Computed values

crystal; symmetry; functional; calculated energy band gap [eV]
Cu4Ta3NbO12; C2; RS-DDH; 3.18